Computed values

When Tl₃VS₄ in I4̄3m is calculated with r2SCAN+rVV10, the computed electronic band gap is 2.11 eV. When Tl3VS4 (I-43m) is measured, the band gap is 1.76 eV (cubic, photoconductivity).
When electrons as charge carriers in Ti₃Ni₄Sb₄ in I4̄2m is calculated with r2SCAN+SOC (remark: The undoped crystal's own electrons and holes change the coefficient by 10 μV/K or more up to 10¹⁸ per cm³ at 600 K and up to 10¹⁹ at 900 K, and the second set's often at heavier doping and lower temperature too. Those values hang on the gap, and on giving electrons and holes the same relaxation time. HSE06 gives these bands a gap of 0.81 eV), the peak relaxation-time-normalized power factor at 300 K is 11 ×10¹⁰ W/(m K² s), the peak relaxation-time-normalized power factor at 600 K is 34 ×10¹⁰ W/(m K² s) and the peak relaxation-time-normalized power factor at 900 K is 55 ×10¹⁰ W/(m K² s).
When Ca₂Cu₂ZrS₅ in C2/m (T = 300 K) is calculated with DFT-r2SCAN, the median group velocity of heat-carrying phonons along the direction of lowest thermal conductivity is 1.6 km/s and the median lifetime of the phonons responsible for heat conduction along the hardest heat-flow direction is 6.7 ps.
We ran r2SCAN+U on MnPtAsO6 in C2/c (at 600 K) and found that its lattice thermal conductivity (κl) along [100] is 7.5 W/m-K, its κph ∥ b is 7.3 W/m-K and its LTC along the c-axis is 2.8 W/m-K.
We ran r2SCAN+SOC on electrons as charge carriers in InSiS₃ in P3̄1m and found that its Seebeck coefficient (1e+18 cm⁻³ doping, 300 K) is -307 uV/K, its Seebeck coefficient (1e+19 cm⁻³ doping, 300 K) is -131 uV/K, its Seebeck coefficient (1e+20 cm⁻³ doping, 300 K) is -50 uV/K and its Seebeck coefficient (1e+21 cm⁻³ doping, 300 K) is -41 uV/K.
When HoOCl in P4/nmm (T = 300 K) is calculated with DFT-r2SCAN, the lattice thermal conductivity κL of an individual 100 nm crystallite along the a axis is 5.9 W/m-K, the lattice contribution to the thermal conductivity along b within one grain of size 100 nm is 5.9 W/m-K and the phonon thermal conductivity in the c direction inside one 100 nm grain is 1.1 W/m-K.
We ran DFT-r2SCAN on La₂NCl₃ in Ibam and found that its La–N nearest-neighbor distance is 2.36 Å and its La–Cl nearest-neighbor distance is 2.91 Å.
When electrons as charge carriers in GeSe in R3̄m is calculated with r2SCAN+SOC (remark: The undoped crystal's own electrons and holes change the coefficient by 10 μV/K or more up to 10¹⁹ per cm³ at 300 K, up to 10²⁰ at 600 K and up to 10²⁰ at 900 K, and the second set's often at heavier doping and lower temperature too. Those values hang on the gap, and on giving electrons and holes the same relaxation time. r2SCAN usually makes a gap too narrow. HSE06 gives these bands a gap of 0.19 eV), the Seebeck coefficient (1e+18 cm⁻³ doping, 600 K) is -92 uV/K, the Seebeck coefficient (1e+19 cm⁻³ doping, 600 K) is -113 uV/K, the Seebeck coefficient (1e+20 cm⁻³ doping, 600 K) is -182 uV/K and the Seebeck coefficient (1e+21 cm⁻³ doping, 600 K) is -77 uV/K.